{"compound": "bare NiSi(010), in the setting Pnma, whose b is the shortest axis", "system": "Cl atom (in Cl4W; bonded to W) of reacted WCl5 (split into Cl4W (on Ni and Si) and Cl (on Si)), coverage 0.89 per nm²", "method": "r²SCAN on r²SCAN+rVV10 geometries", "remark": "the thin slab distorts; the surface is metastable, as it has a lower form; other products may be lower", "ground-state q_Bader(Cl) [e]": -0.51}
{"compound": "Si0.5Ge0.5(100)-(2×1), with one H on each dimer atom", "system": "Cl atom (in Cl3Ti; bonded to Ti; one of 3 alike) of the adsorbed product of the step Si-H* + TiCl4 → Si-TiCl3* + HCl, coverage 0.82 per nm²", "method": "r²SCAN on r²SCAN+rVV10 geometries", "remark": "one random arrangement of the alloy; the product may have lower forms", "ground-state q_Bader(Cl) [e]": -0.54, "highest minus lowest initial-state Cl 2p3/2 core-level shift (CLS) among like atoms [eV]": 0.05}
{"compound": "amorphous HfO2 surface at a coverage of 6.7 F atoms per nm²", "system": "Cl atom (bonded to Al, and to Hf of the surface; one of 2 alike) of intact adsorbed AlCl3, surface concentration Γ = 0.84 nm⁻²", "method": "r²SCAN on r²SCAN+rVV10 geometries", "remark": "one small patch, and a learned potential made the glass; the surface is metastable, as it has a lower form", "ground-state q_Bader(Cl) [e]": -0.75, "final-state partial charge on Cl from Bader analysis, including the charge of the core hole [e]": 0.03, "number of electrons gained by the adsorbate on core-hole formation from Bader analysis, which overestimates the charge transfer": 0.14}
{"compound": "clean, distorted cubic TaN(100) surface", "system": "Cl atom (in Cl4MoO; bonded to Mo, and to Ta of the surface; one of 3 alike) of reacted MoOCl4 (split into Cl4Mo (on N and Ta) and O (on Ta)), surface concentration Γ = 0.65 nm⁻²", "method": "r²SCAN on r²SCAN+rVV10 geometries", "remark": "the thin slab distorts; the surface is metastable, as it has a lower form; other products may be lower", "ground-state q_Bader(Cl) [e]": -0.57, "final-state partial charge on Cl from Bader analysis, including the charge of the core hole [e]": -0.03, "number of electrons gained by the adsorbate on core-hole formation from Bader analysis, which overestimates the charge transfer": 0.65, "highest minus lowest initial-state Cl 2p3/2 core-level shift (CLS) among like atoms [eV]": 0.47}
{"compound": "hexagonal La2O3(0001) hydroxylated to 10.0 OH groups/nm²", "system": "Cl atom (bonded to Hf, and to La of the surface) of intact adsorbed HfCl4, surface concentration Γ = 0.83 nm⁻²", "method": "r²SCAN on r²SCAN+rVV10 geometries", "remark": "one of several forms of this termination; the surface is metastable, as it has a lower form; a bond of the surface opens", "ground-state q_Bader(Cl) [e]": -0.72}
{"compound": "clean (110) surface of tungsten", "system": "Cl atom (bonded to Al, and to W of the surface; one of 2 alike) of intact adsorbed AlCl3, surface concentration Γ = 0.88 nm⁻²", "method": "r²SCAN on r²SCAN+rVV10 geometries", "remark": "at best metastable, as a reacted form is lower", "ground-state q_Bader(Cl) [e]": -0.75, "final-state partial charge on Cl from Bader analysis, including the charge of the core hole [e]": -0.12, "number of electrons gained by the adsorbate on core-hole formation from Bader analysis, which overestimates the charge transfer": 0.70}
{"compound": "bare β-Si3N4(0001)", "system": "Cl atom (in Cl2HSi; bonded to Si, and to Si of the surface) of reacted SiHCl3 (split into Cl2HSi (on N and Si) and Cl (on Si)), coverage 0.67 per nm²", "method": "r²SCAN on r²SCAN+rVV10 geometries", "remark": "the surface is metastable, as it has a lower form; other products may be lower", "ground-state q_Bader(Cl) [e]": -0.75, "final-state partial charge on Cl from Bader analysis, including the charge of the core hole [e]": -0.05, "number of electrons gained by the adsorbate on core-hole formation from Bader analysis, which overestimates the charge transfer": 0.24}
{"compound": "Ir(111), with a quarter layer of O in fcc hollows (2×2)", "system": "Cl atom (bonded to Si, and to Ir of the surface) of intact adsorbed SiMeCl3, coverage 0.98 per nm²", "method": "r²SCAN on r²SCAN+rVV10 geometries", "remark": "at best metastable, as a reacted form is lower", "ground-state q_Bader(Cl) [e]": -0.68, "final-state partial charge on Cl from Bader analysis, including the charge of the core hole [e]": -0.07, "number of electrons gained by the adsorbate on core-hole formation from Bader analysis, which overestimates the charge transfer": 0.35}
{"compound": "clean (111)-oriented Cu2O surface", "system": "Cl atom (bonded to Cu of the surface) of reacted SiCl4 (split into Cl3Si (on Cu and O) and Cl (on Cu)), surface concentration Γ = 0.81 nm⁻²", "method": "r²SCAN on r²SCAN+rVV10 geometries", "remark": "another termination may be more stable; the surface is metastable, as it has a lower form; includes a rearrangement of the slab; other products may be lower", "ground-state q_Bader(Cl) [e]": -0.58, "final-state partial charge on Cl from Bader analysis, including the charge of the core hole [e]": 0.04, "number of electrons gained by the adsorbate on core-hole formation from Bader analysis, which overestimates the charge transfer": 0.33}
{"compound": "hydroxylated monoclinic ZrO2(-111), with 4.5 bridging OH per nm²", "system": "Cl atom (in C10H10ClHf; bonded to Hf; accepting an H bond from O) of reacted HfCp2Cl2 (split into C10H10ClHf (on O) and Cl (on Zr)), coverage 0.75 per nm²", "method": "r²SCAN on r²SCAN+rVV10 geometries", "remark": "other products may be lower", "ground-state q_Bader(Cl) [e]": -0.67, "final-state partial charge on Cl from Bader analysis, including the charge of the core hole [e]": 0.04, "number of electrons gained by the adsorbate on core-hole formation from Bader analysis, which overestimates the charge transfer": 0.12}
{"compound": "fluorinated w-ZnO(10-10), 11.9 F nm⁻²", "system": "Cl atom (bonded to Mo, and to 2 Zn of the surface) of intact adsorbed MoO2Cl2, surface concentration Γ = 0.75 nm⁻²", "method": "r²SCAN on r²SCAN+rVV10 geometries", "remark": "the surface is metastable, as it has a lower form; partly dissociated, with a bond stretched by over 18%; at best metastable, as a reacted form is lower; a bond of the surface opens", "ground-state q_Bader(Cl) [e]": -0.62, "final-state partial charge on Cl from Bader analysis, including the charge of the core hole [e]": 0.04, "number of electrons gained by the adsorbate on core-hole formation from Bader analysis, which overestimates the charge transfer": 0.27}
{"compound": "NbN", "space_group": "P-6m2", "system": "interstitial Cl, most stable site, Cl takes a site of N and pushes that atom out, Cl next to 6 Nb and 9 N, host N displaced off the lattice sites", "method": "DFT (r2SCAN)", "net Bader charge of chlorine [e]": -0.94, "QTAIM atomic basin volume of Cl [Å3]": 13.5}